{"formula": "Mg3IrO6", "sg": "R-3", "case": "at 600 K", "xc": "r2SCAN", "upper cut-off frequency enclosing 50% of the integrated spectral thermal conductivity κ(ω) for 100 nm grains [cm^-1]": 74, "upper cut-off frequency enclosing 90% of the integrated spectral thermal conductivity κ(ω) for 100 nm grains [cm^-1]": 261}
{"formula": "ZnMg2Te3", "sg": "#9", "case": "300 K", "xc": "r2SCAN+rVV10", "upper cut-off frequency enclosing 50% of the integrated spectral thermal conductivity κ(ω) for 100 nm grains [cm^-1]": 44, "upper cut-off frequency enclosing 90% of the integrated spectral thermal conductivity κ(ω) for 100 nm grains [cm^-1]": 85}
{"formula": "antifluorite diberyllium carbide", "case": "600 K", "xc": "r2SCAN", "upper cut-off frequency enclosing 50% of the integrated spectral thermal conductivity κ(ω) for 100 nm grains [cm^-1]": 431, "upper cut-off frequency enclosing 90% of the integrated spectral thermal conductivity κ(ω) for 100 nm grains [cm^-1]": 668}
{"formula": "SrCaCoP2O8", "sg": "#2", "case": "300 K", "xc": "r2SCAN+U", "upper cut-off frequency enclosing 50% of the integrated spectral thermal conductivity κ(ω) for 100 nm grains [cm^-1]": 58, "upper cut-off frequency enclosing 90% of the integrated spectral thermal conductivity κ(ω) for 100 nm grains [cm^-1]": 187}
{"formula": "MoHoO4F", "sg": "#14", "case": "300 K", "xc": "r2SCAN", "upper cut-off frequency enclosing 50% of the integrated spectral thermal conductivity κ(ω) for 100 nm grains [cm^-1]": 56, "upper cut-off frequency enclosing 90% of the integrated spectral thermal conductivity κ(ω) for 100 nm grains [cm^-1]": 332}
{"formula": "Pt3Ba2O8", "sg": "#166", "case": "300 K", "xc": "r2SCAN", "upper cut-off frequency enclosing 50% of the integrated spectral thermal conductivity κ(ω) for 100 nm grains [cm^-1]": 78, "upper cut-off frequency enclosing 90% of the integrated spectral thermal conductivity κ(ω) for 100 nm grains [cm^-1]": 222}
{"formula": "TiYSbO6", "sg": "#149", "case": "300 K", "xc": "r2SCAN", "upper cut-off frequency enclosing 50% of the integrated spectral thermal conductivity κ(ω) for 100 nm grains [cm^-1]": 89, "upper cut-off frequency enclosing 90% of the integrated spectral thermal conductivity κ(ω) for 100 nm grains [cm^-1]": 228}
{"formula": "Nd2Te3", "sg": "Pnma", "case": "at 600 K", "xc": "r2SCAN+rVV10", "upper cut-off frequency enclosing 50% of the integrated spectral thermal conductivity κ(ω) for 100 nm grains [cm^-1]": 47, "upper cut-off frequency enclosing 90% of the integrated spectral thermal conductivity κ(ω) for 100 nm grains [cm^-1]": 110}
{"formula": "W2CuYbO8", "sg": "#13", "case": "600 K", "xc": "r2SCAN", "upper cut-off frequency enclosing 50% of the integrated spectral thermal conductivity κ(ω) for 100 nm grains [cm^-1]": 53, "upper cut-off frequency enclosing 90% of the integrated spectral thermal conductivity κ(ω) for 100 nm grains [cm^-1]": 302}
{"formula": "TiBaGe2O7", "sg": "#5", "case": "300 K", "xc": "r2SCAN", "upper cut-off frequency enclosing 50% of the integrated spectral thermal conductivity κ(ω) for 100 nm grains [cm^-1]": 83, "upper cut-off frequency enclosing 90% of the integrated spectral thermal conductivity κ(ω) for 100 nm grains [cm^-1]": 312}
{"formula": "Bi2CaO6", "sg": "#136", "case": "600 K", "xc": "r2SCAN", "upper cut-off frequency enclosing 50% of the integrated spectral thermal conductivity κ(ω) for 100 nm grains [cm^-1]": 66, "upper cut-off frequency enclosing 90% of the integrated spectral thermal conductivity κ(ω) for 100 nm grains [cm^-1]": 197}
{"formula": "perovskite NdRhO3", "sg": "Pnma", "case": "at 300 K", "xc": "r2SCAN", "upper cut-off frequency enclosing 50% of the integrated spectral thermal conductivity κ(ω) for 100 nm grains [cm^-1]": 89, "upper cut-off frequency enclosing 90% of the integrated spectral thermal conductivity κ(ω) for 100 nm grains [cm^-1]": 234}